{"formula": "Mg5In6Al", "sg": "Immm", "xc": "HSE", "D(E) averaged from about 0.4 eV below to about 0.4 eV above EF [states/eV per atom]": 0.360}
{"formula": "MgY₂F₈", "sg": "C2/m", "case": "(110) surface, 11.0 Å thick film", "xc": "HSE", "EA [eV]": 1.24}
{"formula": "SrTiSi₂O₇", "sg": "Cmcm", "case": "iron substituting for silicon, 1/8 substitution", "xc": "DD-RSH-CAM", "computed HOMO-LUMO energy gap ΔEHL [eV]": 3.835, "net spin magnetisation per cell [μB]": 4, "largest local spin magnetic moment μ_spin [μB]": 3.905}
{"formula": "MgCoGa2", "case": "(010) film, about 7 Å thick (on the ordered crystal's own axes), with In for the outermost Ga", "xc": "GGA-PBEsol", "nearest-neighbor distance averaged over all atoms [Å]": 2.446, "vertical distance between the top and bottom atoms [Å]": 7.557, "substituent–host nearest-neighbor distance in the film [Å]": 2.482}
{"formula": "NbW3Rh4Ni8", "sg": "I4/mmm", "xc": "GGA-PBEsol", "D(E) averaged from about 0.4 eV below to about 0.4 eV above EF [states/eV per atom]": 0.989, "Voigt–Reuss–Hill shear modulus [GPa]": 98.26, "VRH Young's modulus [GPa]": 263.1, "largest normal-mode wavenumber at the simulation cell's Brillouin-zone center [1/cm]": 263.9, "mixing enthalpy with respect to P4/mmm WRhNi₂ and P4/mmm NbRhNi₂ [meV per atom]": 2.657, "νH": 0.339}
{"formula": "Be2Sn2P2BiSb", "sg": "P1", "xc": "GGA-PBEsol", "D(E) averaged from about 0.4 eV below to about 0.4 eV above EF [states/eV per atom]": 0.068, "mixing enthalpy with respect to Cc BeSnPBi and Cc BeSnPSb [meV per atom]": 1.109}
{"formula": "Al₄Zr₂C₅", "sg": "R-3m", "case": "lanthanum substituting for zirconium, 1/8 substitution", "xc": "AM05", "remark": "doubtful: it includes the strain energy of another functional's geometry", "energy of substitution [eV]": 3.72}
{"formula": "Sc₃RuRh₂Ga₃", "sg": "P-62m", "case": "(10-10) surface, 18.9 Å thick film", "xc": "GGA-PBEsol", "D(E) averaged from about 0.2 eV below to about 0.2 eV above EF [states/eV per atom]": 0.634}